Calculated properties

monoclinic LiPSe$_{2}$ (space group Cc) by PBE => shortest distance from Li to another atom 2.747 Å